Simulation summary

Calculations on Pd9ZrLa2 (P4/mmm, no. 123) with r2SCAN yield a resistivity ρ at 300 K of 10.0 micro-ohm cm. With r2SCAN, we obtain for AuBa (Pnma, no. 62) a resistivity ρ at 300 K of 50.0 micro-ohm cm. With PBEsol + SOC, we obtain for Cu3Au-type Ir3Ta a resistivity ρ at 300 K of 9.8 micro-ohm cm. Calculations on Co8N (Fm-3m, no. 225) with PBEsol yield a resistivity ρ at 300 K of 25.0 micro-ohm cm. With r2SCAN, we obtain for RhIn3 (P42/mnm) a resistivity ρ at 300 K of 71.0 micro-ohm cm. With r2SCAN, we obtain for IST (Immm, no. 71) a resistivity ρ at 300 K of 18.0 micro-ohm cm. Calculations on TaNbMn2 (P4/mmm) with PBEsol + SOC yield a resistivity ρ at 300 K of 5.8 micro-ohm cm. With r2SCAN, we obtain for Ti6ON2 (P-31m, no. 162) a resistivity ρ at 300 K of 49.0 micro-ohm cm. With r2SCAN, we obtain for Pt2Te3 (R-3m, no. 166) a resistivity ρ at 300 K of 27.0 micro-ohm cm. Calculations on Ir3MoTi4 (I4/mmm, no. 139) with r2SCAN yield a resistivity ρ at 300 K of 33.0 micro-ohm cm. Calculations on AgMgY (P-62m, no. 189) with r2SCAN yield a resistivity ρ at 300 K of 35.0 micro-ohm cm. With r2SCAN, we obtain for Al6AuSr (P4/mmm, no. 123) a resistivity ρ at 300 K of 15.0 micro-ohm cm.